Simulation summary

DFT (LDA) gives YScIn2N4 (C2/m) a me* of 0.20 m0. hybrid DFT (HSE06) predicts that NbCu₂Ag (P4/mmm, #123) has a calculated Eg of 0.00 eV. DFT-PBEsol predicts that CaMgScAg3 (I4/mmm) has a volume of 20.5 Å³/atom. HSE06+D3 gives TiAs₂O₆ClF (P3, #143) (remark: doubtful: the cell and its end members may not have kept one structure) an E_mix (ref. TiAs₂O₆F₂ and TiAs₂O₆Cl₂, both P-3) of 2.441 meV/atom. DFT (r2SCAN) predicts that Ta2WTi2C5 (P3m1) has a ΔEf of -0.29 eV/atom. BEEF-vdW gives YIn₂Te₂S₂ (Cm, #8) (remark: doubtful: it includes the strain energy of another functional's geometry) a ΔEf of -0.82 eV/atom. r2SCAN+D3(BJ) predicts that Hf₂TiSe₄S₂ (C2/m, #12) has a calculated density of 6.221 g cm⁻³, a mean nearest-neighbor separation of 2.536 Å, an a of 13.53 Å, a b-axis lattice constant of 3.647 Å, a c of 8.887 Å and a lattice parameter β (conventional cell) of 107.2 deg. DFT (r2SCAN) predicts that K2NiF4-type Rb₂ZnF₄ (I4/mmm, #139) has a lowest zone-centre optic mode frequency (negative when imaginary) of 78.80 cm^-1. MACE-MPA-0 (machine-learned potential) predicts that MgTi₂C (P6₃/mmc, #194) has a lowest zone-centre optic mode frequency (negative when imaginary) of 56.92 cm^-1. DFT-PBEsol predicts that Ta₂O₅ (Cmmm, #65) (pressure: 6 GPa) has a modulus of rigidity (Hill average) of 65.92 GPa, an E_VRH of 182.1 GPa, an isotropic Poisson ratio (VRH) of 0.381, a longitudinal wave speed cL in a polycrystal of 6.646 km/s and a transverse elastic wave velocity in the polycrystal of 2.912 km/s. In experiments on Ta2O5 (amorphous), the Young's modulus is 140 GPa (500 nm thick deposited film, nanoindentation). In experiments on Ta2O5 (phase not stated), the shear modulus is 58 GPa (effective C44 of textured sputtered film, surface acoustic waves), the Poisson's ratio is 0.29 (film), the longitudinal speed of sound is 4.8 km/s (textured polycrystalline sputtered film) and the transverse speed of sound is 2.6 km/s (textured polycrystalline sputtered film). DFT (r2SCAN) predicts that CdO (P6₃/m, #176) has a calculated density of 5.350 g cm⁻³, a mean nearest-neighbor separation of 2.134 Å, an a of 8.620 Å, a c of 3.716 Å and a mean bond length between the Cd site and its 4 nearest neighbours of 2.210 Å. Experiment gives CdO (Fm-3m) a density of 8.238 g/cm³. G0W0+BSE gives AlN (F-43m, #216) (+2% biaxial (001) strain at constant perpendicular cell length) a n at 589 nm including e–h interaction of 2.292. Measurements on unstrained AlN (P63mc) find a refractive index of 2.11 (at 1550 nm, 300 K). LC-ωPBE predicts that MgCu2HfTe4 (I-42m) has a calculated Eg of 6.27 eV. DFT (r2SCAN) gives SrHgIn₂Ge (I4mm, #107) a ΔEf of -0.36 eV/atom. hybrid DFT (HSE06) predicts that BaAuGe (P-6m2) has a lowest zone-centre optic mode frequency (negative when imaginary) of 69.97 cm^-1. DFT (r2SCAN) gives V2Pt3Zn (P4/mmm) (+1.5% uniaxial strain along [001]) an average strain perpendicular to the loading direction of -0.406 %. hybrid DFT (HSE06) predicts that LaPdGaSn (R3m, #160) (using the LaPdGaAl cell parameters) has a calculated Eg of 0.00 eV. DFT (r2SCAN) predicts that YIrH₆ (R-3m, #166) has a calculated density of 7.134 g cm⁻³, a mean nearest-neighbor separation of 1.746 Å, an a of 4.450 Å, a c of 11.69 Å and a mean bond length between the Ir site and its 6 nearest neighbours of 1.645 Å. hybrid DFT (HSE06) gives ordered Rb₀.₅K₀.₅AuS (Amm2, #38) a calculated Eg of 2.94 eV. DFT-PBEsol gives BaIrPdO₆ (P312, #149) (remark: doubtful: two programs disagree under PBEsol) a mean density of states in a window of roughly ±0.2 eV centred on EF of 0.483 states/eV per atom. revPBE0 gives CsAlSi (P6₃/mmc, #194) a calculated Eg of 1.29 eV. hybrid DFT (HSE06) gives CeFeGe₃ (I4mm, #107) (pressure: 7.5 GPa) (remark: without LO-TO splitting) a highest optical phonon frequency at Γ of 369 cm^-1. r2SCAN+rVV10 gives PdNiP (P-62m) (on the lattice of PdNiAs) a mean density of states in a window of roughly ±0.2 eV centred on EF of 0.654 states/eV per atom. hybrid DFT (HSE06) gives Mg2Pd2Al (Immm) (+1.5% uniaxial strain along [001]) a lowest zone-centre optic mode frequency (negative when imaginary) of 78.36 cm^-1. DFT (r2SCAN) predicts that HfTaAl2 (Cmmm) (on the lattice of TiTaAl2) has a mean nearest-neighbor separation of 2.813 Å and a mean bond length between the Hf site and its 12 nearest neighbours of 2.845 Å. rVV10 predicts that ZrSn₂S₃Se₃ (R3, #146) (remark: doubtful) has a me* of 0.59 m0. AM05 predicts that Au₃Ni₂In (P-6m2, #187) has a mean density of states in a window of roughly ±0.2 eV centred on EF of 0.626 states/eV per atom. hybrid DFT (HSE06) predicts that MgAgZn (Imma) has a ΔEf of -0.17 eV/atom. r2SCAN+D4+SOC gives CsAuSe₃ (C2/c, #15) a ΔEf of -0.55 eV/atom. DFT (r2SCAN) predicts that Sr₂AgSb (R-3m, #166) (remark: doubtful: the gap is so narrow that the bands may be inverted) has a direction-averaged hole mass mh (harmonic mean) of 0.081 m0. PBEsol+DMFT gives TaNiSi (F-43m, #216) (pressure: 15 GPa) a largest persistent d-electron local moment in the paramagnet of 0.021 Bohr magnetons, a maximum instantaneous local moment of a d shell of 1.029 Bohr magnetons and a quasiparticle mass enhancement factor m*/mb of 1.050. DFT (r2SCAN) gives Cs₂ScLuS₄ (P-3m1, #164) a volume of 26.8 Å³/atom.